First-principles data

According to DFT-HSE06, the point defect Si(C)^{×} (next to 3 Ta and 3 Ti) in Ti2TaC2Si (space group P-3m1) (vs. pure elements, 48 atoms/cell) (remark: doubtful: it includes the strain energy of another functional's geometry) has a formation energy of 4.0 eV.
At the DFT-HSE06 level, the point defect V(C)^{×} (site 2 of 5) in WNb2Zr2C5 (space group Cm) (vs. pure elements, 30 atoms/cell) (remark: doubtful: it includes the strain energy of another functional's geometry) shows a formation energy of 0.2 eV.
At the DFT-HSE06 level, the point defect V(Hf)^{×} (site 6 of 7) in TaHf7C6N2 (space group Cm) (vs. pure elements, 48 atoms/cell) (remark: doubtful: it includes the strain energy of another functional's geometry) shows a formation energy of 8.4 eV.
According to DFT-r2SCAN, a neutral W vacancy in HfW2Fe9 (space group R-3m) (36-atom cell, from the pure elements) has a formation energy of 3.1 eV.
According to DFT-PBEsol, the point defect Cr(Mo)^{×} in Cr2Mo (space group P63/mmc) (36-atom supercell, Cr-rich conditions) has a formation energy of 0.9 eV.
According to OFR2, a neutral In vacancy (site 2 of 4) in In6N2P3As (space group Cm) (36-atom cell, from the pure elements) (remark: doubtful: it includes the strain energy of another functional's geometry) has a formation energy of 2.7 eV.
According to rev-vdW-DF2, the point defect Ca(Ba)^{×} in AlCuCaBa (space group R3m) (vs. pure elements, 28 atoms/cell) (remark: doubtful: it includes the strain energy of another functional's geometry) has a formation energy of 0.0 eV.
According to LDA+SOC, the point defect Ge(Si)^{×} (next to 2 C) in Si4C3Ge (space group Pmc21) (vs. pure elements, 32 atoms/cell) (remark: doubtful: it includes the strain energy of another functional's geometry) has a formation energy of 0.6 eV.
According to HSE06+D3(BJ), the point defect Ga(In)^{×} (site 7 of 7) in GaIn7Se6S2 (space group P3m1) (vs. pure elements, 48 atoms/cell) (remark: doubtful: it includes the strain energy of another functional's geometry) has a formation energy of -0.1 eV.
At the GAM level, the point defect Hf(Pt)^{×} in AlPt2Hf2Sb (space group Fdd2) (vs. pure elements, 24 atoms/cell) shows a formation energy of 6.0 eV.
At the DFT-HSE06 level, the point defect V(U)^{×} (site 1 of 2) in U2CaSrO8 (space group P2/m) (vs. pure elements, 24 atoms/cell) (remark: doubtful: it includes the strain energy of another functional's geometry) shows a formation energy of 19.2 eV.
At the BEEF-vdW level, the point defect Ti(Ag)^{×} in Al3AgTi2 (space group P3m1) (vs. pure elements, 24 atoms/cell) shows a formation energy of -0.1 eV.
At the DFT-r2SCAN level, the point defect V(N)^{×} (site 2 of 3) in B6N3P2As (space group P3m1) (vs. pure elements, 48 atoms/cell) (remark: doubtful: the cell, or its vacuum, may be too small for this result) shows a formation energy of 2.9 eV.
At the r²SCAN+SOC level, a neutral Pd-on-Ga antisite (4-fold site) in Sr2Pd4Ga3Al (space group P-4m2) (40-atom cell, from the pure elements) shows a formation energy of 0.4 eV.
At the r²SCAN+SOC level, the point defect V(Al)^{×} (next to 1 Ag, 8 Al, 1 Cu and 2 W) in Al8CuAgW2 (space group P312) (vs. pure elements, 36 atoms/cell) (remark: doubtful: it includes the strain energy of another functional's geometry) shows a formation energy of 1.9 eV.
According to r²SCAN+D3(BJ)-ATM, a neutral Te vacancy (site 5 of 7) in HgZn6Te7 (space group P1) (28-atom cell, from the pure elements) has a formation energy of 3.4 eV.